- CaZnF4 (I41/a): PBE0 computed bandgap energy 8.39 eV
- Na6InSn2 (R-3m): r²SCAN density 3.05 g/cm3, decomposition energy ΔE_d (compound minus competing phases) 21 meV per atom, atomization energy per atom 1.93 eV per atom, density of states at the Fermi level 0.34 per eV per atom
- tetragonal MoNiO6Sr2: r2SCAN+U G-modulus 61 GPa, Young's modulus 160 GPa
- Cu2LuO4 (I41/a): Meep, on r2SCAN with the gap of HSE06 extinction ratio of the wire grid at 248 nm 18.3 dB, wire-grid transmission for the passed polarisation at 248 nm 46 %
- Ga2Te3 (Cc), temperature: 300, grain: 1: r²SCAN lattice thermal conductivity along the most conductive direction at room temperature (BTE, r2SCAN) 3.83 W/m·K, average LTC at room temperature excluding isotope scattering, from r2SCAN Boltzmann transport calculations 3.32 W/m·K, four-phonon contribution to the total scattering rate of heat-carrying phonons at room temperature (BTE, r2SCAN) 11.2 %, Λ_50 at room temperature (phonon BTE, r2SCAN) 78.0 nm, κ_L along a at room temperature (BTE, r2SCAN) 3.51 W/m·K, lattice thermal conductivity along the b axis at room temperature (BTE, r2SCAN) 2.68 W/m·K [observed: Ga2Te3 (defect zinc-blende, F-43m): thermal conductivity = 0.5 W/(m K) (polycrystal, approximate, sintered pellet with in-plane vacancies, nearly temperature independent)]
- AsBi3Te6 (R3m): AMSET without the carriers' screening of phonons (r2SCAN's bands fitted to HSE06's, with spin-orbit coupling) n-type Seebeck coefficient S (10¹⁹ cm⁻³, 900 K, AMSET) -108 μV K⁻¹, electron POP scattering rate at 900 K (undoped crystal) 111.6 per ps, relative contribution of polar optical phonons to electron scattering in the pure crystal at 900 K 88 %
- La3O10Re2 (C2/m): r²SCAN (remark: the magnetic order is undecided) maximum local moment m_max 0.17 μ_B, μ_0M 0.06 T, min(E_non-FM) − E_FM -1 meV per magnetic atom
- InNaSn2 (P212121): Boltzmann equation in the hybrid HSE06 proportion of lattice thermal conductivity due to interband phonon tunnelling at room temperature (Boltzmann transport, HSE06) 14.97 %, κ_ph anisotropy ratio (max/min, 300 K, HSE06-BTE) 1.39, lattice thermal conductivity along the least conductive direction at room temperature (BTE, HSE06) 0.77 W/m·K, mean ratio of phonon linewidth to phonon frequency at room temperature from the Boltzmann equation with HSE06 force constants 4.08 %, κ_l,avg (HSE06, T = 300 K) 0.895 W/m·K
- MgN2Ti (R-3m): r2SCAN+rVV10 density 4.29 g/cm3, decomposition energy ΔE_d (compound minus competing phases) -127 meV per atom, atomization energy per atom 5.72 eV per atom
- Mg2Te3Zn (Cmc21): G0W0 with spin-orbit coupling computed bandgap energy 3.30 eV
- Cd4HgTe5 (I-4): r2SCAN+rVV10 G-modulus 14 GPa, Young's modulus 37 GPa
- BLaO5Sn(11-20) surface (P31): r²SCAN surface energy 0.86 J/m^2